Computed values

Mg₃RhCu₂In₃ in P-62m by MACE-MPA-0 (machine-learned potential) (remark: without LO-TO splitting) -> highest phonon wavenumber at q = 0 (without LO–TO splitting) 256 cm-1
chalcopyrite CdGeAs2 in I-42d, Be substituting for Cd, 1 in 8 by DFT-r2SCAN -> length of lattice vector a 5.909 Å, c-axis length 11.29 Å, mean distance between the dopant and its 4 nearest neighbours 2.381 Å, relative change in volume per atom -2.644 %